Simulation summary

ωB97M-V//ωB97X-D3(BJ) gives the gas-phase dissociative electron attachment e⁻ + ZnMe(NMe2) → ZnMe + NMe2⁻ (remark: not checked against measurements) a thermodynamic threshold energy at 0 K of 2.48 eV. r²SCAN-D4//ωB97X-D3(BJ) gives the gas-phase dissociative ionization e⁻ + MoCl5(OMe2) → MoCl4(OMe2)⁺ + Cl + 2 e⁻ (remark: not checked against measurements) a thermodynamic threshold energy at 0 K of 9.98 eV. PBE0-D3(BJ)//ωB97X-D3(BJ) gives the gas-phase dissociative electron attachment e⁻ + Hf(EtCp) → Hf + EtCp⁻ (remark: not checked against measurements; an atom's spin-orbit lowering may be too small) a thermodynamic threshold energy at 0 K of 2.61 eV. ωB97M-V//ωB97X-D3(BJ) gives the gas-phase dissociative ionization e⁻ + Ta(NEt2) → Ta + NEt2⁺ (rearranged) + 2 e⁻ (remark: not checked against measurements; an atom's spin-orbit lowering may be too small) a thermodynamic threshold energy at 0 K of 8.45 eV. PBE0-D3(BJ)//ωB97X-D3(BJ) predicts that the gas-phase electron-impact dissociative ionization HNCO + e⁻ → NH⁺ + CO + 2e⁻ (parent molecule: isocyanic acid) (remark: a ground state's spin is unsure) has a thermodynamic threshold energy at 0 K of 17.75 eV. PBE0-D3(BJ)//ωB97X-D3(BJ) gives the gas-phase dissociative ionization e⁻ + GeMe4 → GeMe3⁺ + CH3 + 2 e⁻ (remark: not checked against measurements) a thermodynamic threshold energy at 0 K of 9.61 eV. PBE0-D3(BJ)//ωB97X-D3(BJ) predicts that the gas-phase ion-pair formation e⁻ + B(allyl)Cl2 → BCl2⁻ + allyl⁺ + e⁻ (remark: not checked against measurements) has a thermodynamic threshold energy at 0 K of 10.66 eV. PBE0-D3(BJ)//ωB97X-D3(BJ) predicts that gas-phase negative ion formation via e⁻ + SiCl2(OH) → SiCl(OH) + Cl⁻ (remark: not checked against measurements) has a thermodynamic threshold energy at 0 K of -0.65 eV. B2GP-PLYP-D3(BJ)//ωB97X-D3(BJ) predicts that the gas-phase dissociative ionization e⁻ + TiF4(py) → TiF4⁺ + pyridine + 2 e⁻ (py: pyridine) (remark: not checked against measurements) has a thermodynamic threshold energy at 0 K of 15.31 eV. ωB97M-V//ωB97X-D3(BJ) gives the gas-phase dissociative electron attachment e⁻ + Ti(C5Me5)(OMe) → Ti(C5Me5) + OCH3⁻ (remark: not checked against measurements; a ground state's spin is unsure) a thermodynamic threshold energy at 0 K of 3.52 eV. r²SCAN-D4//ωB97X-D3(BJ) gives the gas-phase dissociative electron attachment e⁻ + CrS3 → CrS2⁻ + S (remark: not checked against measurements) a thermodynamic threshold energy at 0 K of 0.40 eV. r²SCAN-D4//ωB97X-D3(BJ) predicts that the gas-phase dissociative electron attachment e⁻ + MeC≡CMe → CH3CC⁻ + CH3 (parent molecule: 2-butyne) (remark: not checked against measurements) has a thermodynamic threshold energy at 0 K of 2.52 eV. B2GP-PLYP-D3(BJ)//ωB97X-D3(BJ) predicts that the gas-phase dissociative electron attachment e⁻ + MoMeCl4 → MoMeCl3⁻ + Cl (remark: not checked against measurements) has a thermodynamic threshold energy at 0 K of 0.00 eV. CCSD(T)//ωB97X-D3(BJ) gives the gas-phase dissociative electron attachment e⁻ + nHexNH2 → CH3CH2CH2CH2CH2CHNH2⁻ + H (parent molecule: hexylamine) (remark: not checked against measurements) a thermodynamic threshold energy at 0 K of 4.13 eV. ωB97M-V//ωB97X-D3(BJ) gives the gas-phase dissociative electron attachment e⁻ + AlCl2(AsH3) → AlCl2⁻ + AsH3 (remark: not checked against measurements) a thermodynamic threshold energy at 0 K of -2.08 eV. ωB97M-V//ωB97X-D3(BJ) predicts that dissociative ionization of gaseous MoBr(CO)4 into Mo(CO)4 + Br⁺ + 2 e⁻ by electron impact (remark: not checked against measurements) has a thermodynamic threshold energy at 0 K of 14.35 eV.